Relaxed structures from a DFT study of Ni at the coincidence interface of Rh(111) with N-terminated TiN(111)

They can include metastable forms and reference structures, such as a clean host or a free molecule. Learned potentials proposed many of the starting structures, and made any amorphous part.

A periodic cell (N52NiRh95Ti39, net moment 1.6 μB), relaxed in r2SCAN with the first 42 atoms held:
187
Lattice="10.7495 0 0 -5.3747 9.3093 0 -5.3747 3.1031 21.6533" pbc="T T T"
Ti 5.374 3.112 17.783
Ti -2.484 3.81 17.783
Ti 0.38 4.551 17.793
Ti 3.301 5.223 17.793
Ti -4.519 5.936 17.786
Ti -1.626 6.723 17.834
Ti 1.259 7.416 17.793
Ti -6.606 8.067 17.834
Ti -0.823 9.596 17.786
Ti -8.7 10.267 17.783
Ti -5.842 10.967 17.786
Ti -2.952 11.709 17.834
Ti -3.728 8.833 17.927
N 0.761 2.892 18.72
N 3.7 3.566 18.724
N -1.254 5.034 18.724
N 1.647 5.73 18.673
N -6.202 6.382 18.72
N -0.368 7.916 18.72
N 2.494 8.59 18.724
N -3.282 7.118 18.843
N -5.437 9.304 18.843
N -2.466 10.077 18.843
N -4.146 4.289 18.853
N 0.416 10.743 18.853
N -7.455 11.467 18.853
Rh -2.357 3.338 20.601
Rh 0.396 3.372 20.629
Rh 3.08 3.438 20.626
Rh -5.03 3.458 20.601
Rh -1.055 5.634 20.626
Rh -6.436 5.826 20.629
Rh -3.788 5.757 20.551
Rh -2.447 7.959 20.623
Rh 0.23 7.992 20.629
Rh -7.835 8.117 20.626
Rh -5.126 8.16 20.623
Rh -1.035 10.319 20.551
Rh -9.172 10.393 20.601
Rh -6.362 10.422 20.551
Rh -3.612 10.38 20.623
Rh 1.647 5.73 20.652
Rh 2.977 1.828 1.14
Rh 0.292 1.861 1.141
Rh 1.614 4.163 1.14
Rh -2.394 6.532 1.139
Rh 0.31 6.546 1.135
Rh 3.025 6.483 1.135
Rh 5.681 6.49 1.14
Rh -1.025 8.843 1.14
Rh 4.366 8.832 1.139
Rh 5.688 1.847 1.16
Rh 8.371 1.858 1.161
Rh 4.321 4.142 1.157
Rh -1.059 4.209 1.159
Rh 7.019 4.176 1.16
Rh -3.726 8.835 1.161
Rh 1.689 8.84 1.156
Rh -1.034 1.071 3.337
Rh 1.651 1.076 3.332
Rh 4.335 1.078 3.336
Rh 7.028 1.073 3.348
Rh -2.375 3.41 3.344
Rh 0.312 3.406 3.338
Rh 5.68 3.408 3.343
Rh -3.718 5.738 3.338
Rh -1.031 5.74 3.344
Rh 1.652 5.736 3.34
Rh 4.338 5.736 3.33
Rh -5.064 8.059 3.332
Rh -2.378 8.062 3.331
Rh 0.308 8.057 3.329
Rh 3 8.053 3.341
Rh 2.992 3.405 3.35
Rh -1.037 2.623 5.528
Rh 1.65 2.624 5.537
Rh 4.344 2.63 5.536
Rh 7.029 2.628 5.542
Rh -2.38 4.954 5.542
Rh 0.308 4.953 5.529
Rh 3.004 4.957 5.53
Rh 5.693 4.957 5.528
Rh -3.717 7.287 5.542
Rh -1.033 7.291 5.535
Rh 1.652 7.292 5.525
Rh 4.346 7.285 5.535
Rh -5.064 9.61 5.542
Rh -2.376 9.614 5.543
Rh 0.309 9.621 5.531
Rh 2.997 9.618 5.543
Rh 0.329 1.828 7.736
Rh 8.366 1.818 7.742
Rh 3.016 1.871 7.738
Rh 5.67 1.876 7.745
Rh -1.005 4.149 7.716
Rh -3.681 4.199 7.736
Rh 1.666 4.182 7.713
Rh 4.363 4.217 7.715
Rh -5.047 6.537 7.732
Rh -2.358 6.504 7.733
Rh 0.313 6.506 7.711
Rh 2.991 6.519 7.712
Rh -3.715 8.84 7.713
Rh -1.052 8.844 7.739
Rh 1.615 8.845 7.724
Rh 4.325 8.832 7.732
Rh -2.336 3.3 9.892
Rh 0.39 3.34 9.894
Rh 3.086 3.464 9.889
Rh 5.764 3.498 9.905
Rh -1.007 5.636 9.894
Rh 1.659 5.735 9.869
Rh 4.357 5.832 9.896
Rh -2.414 8.01 9.923
Rh 0.225 8.028 9.898
Rh -5.091 8.139 9.923
Rh 2.903 8.107 9.884
Rh -3.624 10.38 9.926
Ni 1.553 10.4 9.902
Rh -3.658 5.708 9.969
Rh -6.481 10.354 9.964
Rh -0.959 10.456 9.991
N 0.392 10.695 11.636
N -2.045 2.144 11.661
N -4.181 4.343 11.68
N -3.315 7.17 11.668
N -5.384 9.3 11.674
N -2.509 10.016 11.679
N 0.792 2.867 11.796
N 3.656 3.547 11.804
N -1.259 5.075 11.799
N 1.642 5.729 11.846
N 4.541 6.426 11.798
N -0.414 7.889 11.795
N 2.514 8.575 11.793
Ti 7.009 2.626 12.59
Ti 4.113 1.861 12.717
Ti -0.86 3.386 12.678
Ti 2.027 4.043 12.729
Ti 4.912 4.738 12.693
Ti -2.941 5.519 12.738
Ti -0.013 6.233 12.729
Ti 2.906 6.914 12.724
Ti -4.977 7.648 12.736
Ti -2.09 8.345 12.742
Ti 0.856 9.059 12.68
Ti -7.004 9.799 12.729
Ti -4.141 10.5 12.736
N 5.369 3.096 14.018
N -2.501 3.813 14.016
N -0.847 9.553 14.049
N 2.053 10.274 14.019
N 2.465 2.375 14.066
N 0.395 4.533 14.083
N 3.298 5.249 14.085
N -4.554 5.976 14.057
N -1.673 6.692 14.068
N 1.23 7.406 14.083
N -6.616 8.119 14.065
N -3.734 8.831 14.063
N -5.799 10.971 14.053
Ti -4.148 4.28 15.233
Ti 0.418 10.747 15.227
Ti -7.465 11.472 15.23
Ti 0.793 2.847 15.262
Ti 3.715 3.553 15.257
Ti -1.277 5.022 15.256
Ti 1.643 5.73 15.259
Ti -6.187 6.434 15.262
Ti -3.314 7.177 15.291
Ti -0.428 7.904 15.262
Ti 2.49 8.613 15.257
Ti -5.376 9.297 15.288
Ti -2.508 10.023 15.287
N 2.055 4.054 16.433
N -0.013 6.211 16.434
N 2.889 6.924 16.433
N -3.731 2.626 16.459
N -0.849 3.338 16.452
N 4.96 4.766 16.452
N -2.909 5.483 16.465
N -4.963 7.644 16.499
N -2.085 8.36 16.498
N 0.82 9.084 16.451
N -7.044 9.797 16.464
N -4.145 10.495 16.498
N -1.241 11.219 16.464

A periodic cell (N52NiRh95Ti39, net moment 1.3 μB), relaxed in r2SCAN with the first 42 atoms held:
187
Lattice="10.7495 0 0 -5.3747 9.3093 0 -5.3747 3.1031 21.6533" pbc="T T T"
Ti 5.374 3.112 17.783
Ti -2.484 3.81 17.783
Ti 0.38 4.551 17.793
Ti 3.301 5.223 17.793
Ti -4.519 5.936 17.786
Ti -1.626 6.723 17.834
Ti 1.259 7.416 17.793
Ti -6.606 8.067 17.834
Ti -0.823 9.596 17.786
Ti -8.7 10.267 17.783
Ti -5.842 10.967 17.786
Ti -2.952 11.709 17.834
Ti -3.728 8.833 17.927
N 0.761 2.892 18.72
N 3.7 3.566 18.724
N -1.254 5.034 18.724
N 1.647 5.73 18.673
N -6.202 6.382 18.72
N -0.368 7.916 18.72
N 2.494 8.59 18.724
N -3.282 7.118 18.843
N -5.437 9.304 18.843
N -2.466 10.077 18.843
N -4.146 4.289 18.853
N 0.416 10.743 18.853
N -7.455 11.467 18.853
Rh -2.357 3.338 20.601
Rh 0.396 3.372 20.629
Rh 3.08 3.438 20.626
Rh -5.03 3.458 20.601
Rh -1.055 5.634 20.626
Rh -6.436 5.826 20.629
Rh -3.788 5.757 20.551
Rh -2.447 7.959 20.623
Rh 0.23 7.992 20.629
Rh -7.835 8.117 20.626
Rh -5.126 8.16 20.623
Rh -1.035 10.319 20.551
Rh -9.172 10.393 20.601
Rh -6.362 10.422 20.551
Rh -3.612 10.38 20.623
Rh 1.647 5.73 20.652
Rh 2.974 1.826 1.141
Rh 0.287 1.858 1.139
Rh 1.608 4.16 1.135
Rh -2.4 6.531 1.139
Rh 0.304 6.546 1.133
Rh 3.021 6.481 1.134
Rh 5.677 6.488 1.139
Rh -1.029 8.843 1.141
Rh 4.361 8.831 1.139
Rh 5.682 1.845 1.165
Rh 8.365 1.857 1.162
Rh 4.32 4.14 1.159
Rh -1.067 4.208 1.156
Rh 7.012 4.174 1.162
Rh -3.731 8.834 1.161
Rh 1.684 8.839 1.158
Rh -1.042 1.069 3.337
Rh 1.64 1.075 3.331
Rh 4.324 1.077 3.344
Rh -2.382 3.407 3.346
Rh 0.303 3.405 3.331
Rh 2.978 3.404 3.345
Rh -3.726 5.736 3.337
Rh -1.04 5.737 3.343
Rh 1.644 5.731 3.333
Rh 4.328 5.733 3.329
Rh 2.992 8.049 3.342
Rh -5.072 8.056 3.334
Rh -2.387 8.06 3.329
Rh 0.3 8.053 3.329
Rh 7.022 1.069 3.353
Rh 5.67 3.408 3.355
Rh -1.05 2.616 5.531
Rh 1.637 2.62 5.536
Rh 4.331 2.625 5.545
Rh 7.016 2.626 5.542
Rh 0.294 4.949 5.525
Rh -2.392 4.95 5.541
Rh 2.992 4.953 5.527
Rh 5.682 4.957 5.533
Rh -3.73 7.285 5.541
Rh -1.048 7.288 5.533
Rh 1.642 7.288 5.525
Rh 4.338 7.282 5.537
Rh -5.078 9.603 5.545
Rh -2.391 9.611 5.537
Rh 0.295 9.616 5.531
Rh 2.986 9.612 5.544
Rh 0.309 1.818 7.733
Rh 8.36 1.803 7.745
Rh 2.977 1.864 7.734
Rh 5.638 1.875 7.742
Rh -1.024 4.143 7.715
Rh -3.695 4.191 7.74
Rh 1.649 4.181 7.71
Rh 4.346 4.22 7.719
Rh -2.378 6.498 7.728
Rh 0.295 6.498 7.707
Rh 2.984 6.514 7.709
Rh 5.694 6.536 7.736
Rh -3.744 8.824 7.723
Rh -1.081 8.834 7.73
Rh 1.602 8.828 7.713
Rh 4.326 8.818 7.752
Rh -2.333 3.291 9.906
Rh 0.372 3.339 9.894
Rh 3.057 3.472 9.893
Rh 5.731 3.508 9.899
Rh -1.026 5.631 9.89
Rh 1.646 5.73 9.867
Rh 4.361 5.867 9.887
Rh -2.447 7.997 9.909
Rh 0.203 8.019 9.895
Rh 2.878 8.085 9.887
Ni -5.11 8.151 9.95
Rh -3.686 10.357 9.926
Rh 1.513 10.387 9.908
Rh -3.674 5.707 9.973
Rh -6.46 10.317 9.982
Rh -1.072 10.442 9.959
N -5.371 9.286 11.632
N -2.017 2.159 11.682
N -4.175 4.346 11.68
N -3.32 7.176 11.661
N -2.495 10.027 11.663
N 0.39 10.697 11.686
N 0.8 2.871 11.794
N 3.665 3.548 11.799
N -1.253 5.08 11.8
N 1.649 5.732 11.846
N 4.556 6.438 11.793
N -0.406 7.897 11.798
N 2.533 8.572 11.797
Ti 7.025 2.63 12.598
Ti 4.118 1.866 12.73
Ti -0.848 3.395 12.688
Ti 2.036 4.045 12.726
Ti 4.919 4.742 12.686
Ti -2.934 5.528 12.731
Ti -0.006 6.24 12.727
Ti 2.916 6.914 12.722
Ti -4.97 7.658 12.734
Ti -2.082 8.349 12.733
Ti 0.87 9.064 12.69
Ti -6.986 9.803 12.73
Ti -4.133 10.502 12.727
N 5.376 3.104 14.021
N -2.495 3.819 14.021
N 2.064 10.275 14.02
N 2.47 2.377 14.064
N 0.403 4.537 14.085
N 3.305 5.252 14.083
N -4.548 5.98 14.054
N -1.669 6.696 14.065
N 1.237 7.408 14.085
N -6.608 8.124 14.064
N -3.728 8.837 14.055
N -0.843 9.552 14.054
N -5.789 10.973 14.051
Ti -4.146 4.285 15.23
Ti 0.423 10.749 15.231
Ti -7.461 11.474 15.232
Ti 0.799 2.85 15.261
Ti 3.718 3.555 15.257
Ti -1.273 5.027 15.258
Ti 1.649 5.732 15.259
Ti -6.181 6.438 15.261
Ti -3.31 7.181 15.288
Ti -0.425 7.908 15.262
Ti 2.497 8.614 15.256
Ti -5.369 9.3 15.286
Ti -2.504 10.024 15.286
N 2.058 4.056 16.434
N -0.01 6.213 16.434
N 2.893 6.926 16.434
N -3.728 2.628 16.459
N -0.846 3.341 16.452
N 4.963 4.767 16.452
N -2.906 5.485 16.465
N -4.96 7.646 16.499
N -2.081 8.361 16.498
N 0.823 9.085 16.451
N -7.04 9.798 16.463
N -4.142 10.496 16.497
N -1.238 11.22 16.464

A periodic cell (N52NiRh95Ti39, net moment 1.6 μB), relaxed in r2SCAN with the first 42 atoms held:
187
Lattice="10.7495 0 0 -5.3747 9.3093 0 -5.3747 3.1031 21.6533" pbc="T T T"
Ti 5.374 3.112 17.783
Ti -2.484 3.81 17.783
Ti 0.38 4.551 17.793
Ti 3.301 5.223 17.793
Ti -4.519 5.936 17.786
Ti -1.626 6.723 17.834
Ti 1.259 7.416 17.793
Ti -6.606 8.067 17.834
Ti -0.823 9.596 17.786
Ti -8.7 10.267 17.783
Ti -5.842 10.967 17.786
Ti -2.952 11.709 17.834
Ti -3.728 8.833 17.927
N 0.761 2.892 18.72
N 3.7 3.566 18.724
N -1.254 5.034 18.724
N 1.647 5.73 18.673
N -6.202 6.382 18.72
N -0.368 7.916 18.72
N 2.494 8.59 18.724
N -3.282 7.118 18.843
N -5.437 9.304 18.843
N -2.466 10.077 18.843
N -4.146 4.289 18.853
N 0.416 10.743 18.853
N -7.455 11.467 18.853
Rh -2.357 3.338 20.601
Rh 0.396 3.372 20.629
Rh 3.08 3.438 20.626
Rh -5.03 3.458 20.601
Rh -1.055 5.634 20.626
Rh -6.436 5.826 20.629
Rh -3.788 5.757 20.551
Rh -2.447 7.959 20.623
Rh 0.23 7.992 20.629
Rh -7.835 8.117 20.626
Rh -5.126 8.16 20.623
Rh -1.035 10.319 20.551
Rh -9.172 10.393 20.601
Rh -6.362 10.422 20.551
Rh -3.612 10.38 20.623
Rh 1.647 5.73 20.652
Rh 2.971 1.825 1.138
Rh 0.284 1.858 1.14
Rh 1.605 4.16 1.137
Rh -2.401 6.529 1.139
Rh 0.302 6.544 1.133
Rh 3.019 6.479 1.134
Rh 5.675 6.487 1.139
Rh -1.031 8.84 1.138
Rh 4.36 8.829 1.139
Rh 5.681 1.845 1.159
Rh 8.364 1.856 1.162
Rh 4.316 4.139 1.155
Rh -1.068 4.207 1.159
Rh 7.013 4.173 1.161
Rh -3.732 8.832 1.159
Rh 1.683 8.837 1.155
Rh -1.045 1.064 3.338
Rh 1.64 1.071 3.328
Rh 4.323 1.074 3.337
Rh 7.015 1.066 3.345
Rh 0.302 3.399 3.337
Rh 2.977 3.402 3.339
Rh 5.667 3.403 3.342
Rh -3.728 5.733 3.337
Rh -1.042 5.734 3.346
Rh 1.641 5.729 3.332
Rh 4.326 5.731 3.329
Rh 2.988 8.048 3.342
Rh -5.075 8.053 3.33
Rh -2.389 8.057 3.328
Rh 0.298 8.051 3.327
Rh -2.388 3.4 3.354
Rh -1.053 2.615 5.529
Rh 1.635 2.618 5.53
Rh 4.329 2.622 5.535
Rh 7.012 2.623 5.541
Rh -2.395 4.947 5.542
Rh 0.291 4.945 5.528
Rh 2.988 4.949 5.525
Rh 5.678 4.95 5.526
Rh -3.732 7.279 5.538
Rh -1.05 7.282 5.53
Rh 1.637 7.283 5.524
Rh 4.332 7.278 5.534
Rh -5.079 9.603 5.541
Rh -2.392 9.605 5.536
Rh 0.29 9.613 5.529
Rh 2.98 9.61 5.545
Rh 0.311 1.818 7.735
Rh 8.341 1.803 7.747
Rh 2.984 1.864 7.72
Rh 5.628 1.874 7.74
Rh -1.026 4.136 7.718
Rh 1.646 4.174 7.711
Rh 4.339 4.213 7.71
Rh 7.05 4.187 7.736
Rh -2.376 6.493 7.727
Rh 0.29 6.494 7.708
Rh 2.973 6.511 7.71
Rh 5.687 6.531 7.73
Rh -3.731 8.833 7.709
Rh -1.079 8.84 7.737
Rh 1.588 8.832 7.719
Rh 4.309 8.825 7.733
Rh -2.358 3.285 9.902
Rh 0.381 3.328 9.893
Rh 3.076 3.444 9.882
Rh 5.719 3.503 9.894
Rh -1.031 5.623 9.89
Rh 1.639 5.723 9.869
Rh 4.34 5.828 9.895
Rh -2.437 7.984 9.923
Rh 0.195 8.012 9.884
Rh -5.104 8.128 9.92
Rh 2.881 8.097 9.887
Rh -3.619 10.366 9.928
Ni -1.11 10.399 9.93
Rh 1.419 10.38 9.938
Rh -3.681 5.693 9.951
Rh -6.481 10.346 9.967
N -2.014 2.155 11.677
N -4.166 4.342 11.686
N -3.307 7.179 11.675
N -5.37 9.303 11.669
N -2.477 10.033 11.657
N 0.39 10.709 11.7
N 0.803 2.872 11.795
N 3.672 3.544 11.794
N -1.25 5.08 11.801
N 1.65 5.733 11.847
N 4.548 6.429 11.795
N -0.401 7.906 11.794
N 2.534 8.579 11.798
Ti 7.033 2.632 12.596
Ti 4.128 1.86 12.719
Ti -0.845 3.396 12.689
Ti 2.042 4.045 12.723
Ti 4.924 4.74 12.684
Ti -2.932 5.534 12.735
Ti -0.004 6.243 12.725
Ti 2.913 6.917 12.726
Ti -4.969 7.652 12.736
Ti -2.075 8.355 12.734
Ti 0.872 9.069 12.685
Ti -6.983 9.806 12.737
Ti -4.124 10.504 12.725
N 5.38 3.103 14.025
N -2.491 3.818 14.022
N 2.068 10.277 14.027
N 2.47 2.378 14.066
N 0.405 4.539 14.084
N 3.307 5.25 14.083
N -4.546 5.979 14.055
N -1.666 6.699 14.066
N 1.238 7.41 14.084
N -6.606 8.122 14.068
N -3.725 8.837 14.059
N -0.839 9.555 14.056
N -5.787 10.976 14.056
Ti -4.142 4.285 15.23
Ti 0.427 10.75 15.233
Ti -7.456 11.474 15.236
Ti 0.801 2.849 15.259
Ti 3.722 3.554 15.257
Ti -1.27 5.027 15.259
Ti 1.65 5.729 15.259
Ti -6.181 6.436 15.261
Ti -3.307 7.18 15.291
Ti -0.421 7.907 15.26
Ti 2.499 8.613 15.261
Ti -5.366 9.299 15.289
Ti -2.501 10.027 15.287
N 2.06 4.056 16.433
N -0.008 6.213 16.434
N 2.894 6.925 16.434
N -3.726 2.629 16.46
N -0.845 3.342 16.453
N 4.965 4.767 16.452
N -2.905 5.485 16.466
N -4.959 7.646 16.499
N -2.08 8.362 16.498
N 0.825 9.085 16.452
N -7.038 9.798 16.465
N -4.14 10.496 16.498
N -1.236 11.221 16.465

A periodic cell (N52NiRh95Ti39, net moment 0.8 μB), relaxed in r2SCAN with the first 42 atoms held:
187
Lattice="10.7495 0 0 -5.3747 9.3093 0 -5.3747 3.1031 21.6533" pbc="T T T"
Ti 5.374 3.112 17.783
Ti -2.484 3.81 17.783
Ti 0.38 4.551 17.793
Ti 3.301 5.223 17.793
Ti -4.519 5.936 17.786
Ti -1.626 6.723 17.834
Ti 1.259 7.416 17.793
Ti -6.606 8.067 17.834
Ti -0.823 9.596 17.786
Ti -8.7 10.267 17.783
Ti -5.842 10.967 17.786
Ti -2.952 11.709 17.834
Ti -3.728 8.833 17.927
N 0.761 2.892 18.72
N 3.7 3.566 18.724
N -1.254 5.034 18.724
N 1.647 5.73 18.673
N -6.202 6.382 18.72
N -0.368 7.916 18.72
N 2.494 8.59 18.724
N -3.282 7.118 18.843
N -5.437 9.304 18.843
N -2.466 10.077 18.843
N -4.146 4.289 18.853
N 0.416 10.743 18.853
N -7.455 11.467 18.853
Rh -2.357 3.338 20.601
Rh 0.396 3.372 20.629
Rh 3.08 3.438 20.626
Rh -5.03 3.458 20.601
Rh -1.055 5.634 20.626
Rh -6.436 5.826 20.629
Rh -3.788 5.757 20.551
Rh -2.447 7.959 20.623
Rh 0.23 7.992 20.629
Rh -7.835 8.117 20.626
Rh -5.126 8.16 20.623
Rh -1.035 10.319 20.551
Rh -9.172 10.393 20.601
Rh -6.362 10.422 20.551
Rh -3.612 10.38 20.623
Rh 1.647 5.73 20.652
Rh 2.974 1.828 1.141
Rh 0.29 1.861 1.145
Rh 1.61 4.163 1.136
Rh -2.398 6.533 1.139
Rh 0.307 6.548 1.134
Rh 3.024 6.483 1.135
Rh 5.679 6.49 1.14
Rh -1.027 8.844 1.141
Rh 4.363 8.834 1.142
Rh 5.685 1.848 1.161
Rh 8.369 1.859 1.163
Rh 4.32 4.142 1.157
Rh -1.064 4.21 1.158
Rh 7.016 4.177 1.161
Rh -3.729 8.836 1.162
Rh 1.686 8.841 1.157
Rh -1.04 1.071 3.346
Rh 1.647 1.076 3.339
Rh 4.331 1.08 3.337
Rh 7.023 1.073 3.348
Rh -2.379 3.411 3.347
Rh 0.307 3.411 3.337
Rh 2.984 3.407 3.344
Rh 5.674 3.408 3.346
Rh -3.722 5.739 3.339
Rh -1.035 5.742 3.344
Rh 1.648 5.734 3.332
Rh 4.332 5.736 3.33
Rh -5.068 8.059 3.333
Rh -2.381 8.062 3.331
Rh 0.305 8.057 3.333
Rh 2.994 8.053 3.344
Rh -1.044 2.624 5.532
Rh 1.644 2.627 5.537
Rh 4.339 2.629 5.541
Rh 7.023 2.631 5.541
Rh -2.385 4.958 5.543
Rh 0.3 4.956 5.528
Rh 2.996 4.958 5.526
Rh 5.688 4.959 5.528
Rh -3.721 7.288 5.543
Rh -1.037 7.295 5.542
Rh 1.644 7.292 5.528
Rh 4.341 7.284 5.536
Rh -5.071 9.61 5.547
Rh -2.385 9.615 5.538
Rh 0.3 9.619 5.534
Rh 2.987 9.615 5.55
Rh 0.32 1.83 7.735
Rh 8.362 1.815 7.742
Rh 2.995 1.872 7.728
Rh 5.651 1.882 7.737
Rh -3.686 4.205 7.739
Rh -1.013 4.158 7.717
Rh 1.654 4.19 7.709
Rh 4.353 4.224 7.714
Rh -5.051 6.539 7.732
Rh -2.359 6.508 7.737
Rh 0.302 6.519 7.732
Rh 2.983 6.519 7.711
Rh -3.715 8.836 7.716
Rh 1.601 8.83 7.726
Rh 4.322 8.83 7.734
Rh -1.053 8.836 7.753
Rh -2.33 3.305 9.901
Rh 0.381 3.35 9.896
Rh 3.065 3.473 9.892
Rh 5.748 3.518 9.905
Rh -1.009 5.646 9.896
Rh 1.652 5.738 9.863
Rh 4.349 5.837 9.894
Rh -2.389 8.022 9.928
Ni 0.192 8.008 9.934
Rh -5.092 8.131 9.922
Rh 2.878 8.087 9.887
Rh -3.651 10.384 9.922
Rh 1.519 10.382 9.903
Rh -1.042 10.462 9.948
Rh -3.657 5.726 9.971
Rh -6.476 10.349 9.971
N -2.022 2.155 11.682
N -4.179 4.337 11.684
N -3.313 7.166 11.666
N -0.404 7.892 11.735
N -5.379 9.302 11.669
N -2.499 10.026 11.668
N 0.38 10.692 11.675
N 0.796 2.869 11.796
N 3.659 3.543 11.803
N -1.259 5.075 11.799
N 1.645 5.732 11.841
N 4.543 6.426 11.798
N 2.523 8.569 11.794
Ti 7.018 2.623 12.595
Ti 4.113 1.86 12.734
Ti -0.852 3.392 12.687
Ti 2.031 4.046 12.726
Ti 4.915 4.736 12.688
Ti -2.939 5.52 12.736
Ti -0.014 6.247 12.708
Ti 2.906 6.912 12.726
Ti -4.973 7.647 12.733
Ti -2.076 8.345 12.726
Ti 0.854 9.057 12.675
Ti -6.995 9.799 12.735
Ti -4.134 10.501 12.735
N 5.373 3.099 14.023
N -2.497 3.815 14.022
N -0.844 9.546 14.045
N 2.057 10.271 14.019
N 2.467 2.375 14.068
N 0.399 4.536 14.083
N 3.301 5.248 14.085
N -4.551 5.976 14.056
N -1.669 6.694 14.06
N 1.23 7.405 14.077
N -6.612 8.12 14.066
N -3.728 8.83 14.057
N -5.793 10.971 14.056
Ti -4.147 4.28 15.232
Ti 0.422 10.744 15.23
Ti -7.463 11.471 15.231
Ti 0.797 2.846 15.261
Ti 3.716 3.552 15.258
Ti -1.273 5.025 15.256
Ti 1.643 5.729 15.257
Ti -6.186 6.435 15.261
Ti -3.312 7.179 15.287
Ti -0.426 7.904 15.254
Ti 2.491 8.613 15.256
Ti -5.372 9.296 15.288
Ti -2.505 10.021 15.287
N 2.056 4.054 16.433
N -0.012 6.211 16.433
N 2.89 6.924 16.433
N -3.73 2.626 16.459
N -0.848 3.339 16.451
N 4.962 4.766 16.452
N -2.908 5.483 16.464
N -4.961 7.644 16.498
N -2.082 8.359 16.497
N 0.822 9.083 16.45
N -7.042 9.796 16.464
N -4.143 10.493 16.498
N -1.239 11.218 16.464
